La4CuFeO8 [Cmmm, No. 65] by PBE+U → highest spin moment of any atom 4.140 μB